DFT results

When a Ga atom (bonded to 4 O; 2.51 Å from the defect) at an O vacancy with one H 4.4 Å away (charge +1; as H on metal; the missing O was bonded to 1 In and 2 Ga; the metals nearest to the vacant site are Ga at 2.1 Å, Ga at 2.5 Å, In at 2.7 Å, In at 3.1 Å and Ga at 3.2 Å) in amorphous InGaO_x (In/Ga = 2/1) is calculated with LAK on r²SCAN geometries (remark: such values missed their lab check; a learned potential made the glass), the quadrupole coupling C_Q of ⁷¹Ga is -19.0 MHz.
When S on O's site next to Sn on Hf's site in monoclinic HfO2 (space group P21/c) (charge +1, spin 1/2, on the O site with 3 Hf at a mean 2.08 Å, about C1 symmetry) is calculated with DFT-HSE06 (remark: this charge is never the stable one), the net spin on all the Hf atoms is 0.02 electrons, the net spin on all the O atoms is 0.50 electrons, the net spin on all the S atoms is 0.48 electrons and the net spin on all the Sn atoms is 0.00 electrons.
We ran r²SCAN+rVV10 on the reaction GaCl3(g) → GaCl2* + Cl* (dissociative adsorption; GaCl2 goes to the As atom and Cl to the Ga atom) at two bonded surface atoms (bare Ga and bare As) on clean GaAs(111)A-(2×2) surface (1.66 nm² cell) and found that its Ga-As distance at the transition state (a bond that the reaction forms) is 2.40 Å, its Cl-Ga distance at the transition state (a bond that the reaction forms) is 2.32 Å, its Ga-Cl distance at the transition state (a bond that the reaction breaks) is 2.68 Å and its lower bound on the transition state's imaginary frequency is 71 cm-1.
When Ge$_\text{i}$ migration in IrO$_{2}$ (iridium(IV) oxide) (space group P4$_{2}$/mnm) is calculated with RPBE on r²SCAN geometries (remark: not checked against measurements), the migration barrier (along [001]) is 1.06 eV, the upper bound on the migration barrier (in all three dimensions) is 1.60 eV and the solution energy at the highest saddle (against bulk Ge) is 4.31 eV.
When the reaction Co(Me-amd)2* → Co(CH3NC(CH3)NCH2)(Me-amd)* + H* on Co/Si-terminated CoSi(100) precovered with 2.6 Me-amd per nm² (1.56 nm² cell, Me-amd: N,N'-dimethylacetamidinate) is calculated with optB88-vdW//rev-vdW-DF2 (remark: the same calculation in rev-vdW-DF2 missed its lab check on clean surfaces' barriers; the surface itself rearranges; the layer rearranges into a higher form than its reference, and a lower one may exist; the clean surface was searched harder than the layer; it binds differently on the clean surface), the energy of the transition state less that on the clean surface, both relative to the gas is 3.37 eV.
We ran DFT-HSE06 on an N vacancy with added 2 F near the interface of SiO2 on the polar faces of GaN (1.3 Å into the GaN from interface 1, the Ga face, (0001), of GaN against SiO2) (remark: one site in one model) and found that its net spin moment (charge state +1) is 0.00 μB.
We ran transition-state theory on rev-vdW-DF2//r²SCAN+rVV10 on the reaction N-H* + ScCp3 → N-Sc(C5H5)2* + CpH (first ligand exchange) on β-Si$_{3}$N$_{4}$(0001) terminated with 6.0 NH$_{2}$ and 6.0 NH groups per nm² (1.50 nm² cell) (remark: r2SCAN+rVV10 missed its lab check on barriers) and found that its log10 of the rate constant of crossing the barrier in s⁻¹ (from the adsorbed state, 100 °C) is -5.1, its log10 of the rate constant of crossing the barrier in s⁻¹ (from the adsorbed state, 200 °C) is -1.3, its log10 of the rate constant of crossing the barrier in s⁻¹ (from the adsorbed state, 300 °C) is 1.1 and its log10 of the rate constant of crossing the barrier in s⁻¹ (from the adsorbed state, 400 °C) is 2.9.
When an O atom (bonded to 4 In; 3.10 Å from the defect) at interstitial H (charge +1; as a hydroxyl; nearest metals Zn at 2.3 Å, In at 2.6 Å, In at 2.7 Å, In at 2.8 Å and In at 3.0 Å) in amorphous InZnO_x (In/Zn = 2/1) is calculated with DFT-r2SCAN (remark: such values missed their lab check; a learned potential made the glass), the quadrupole coupling C_Q of ¹⁷O is -2.22 MHz and the field-gradient asymmetry η is 0.84.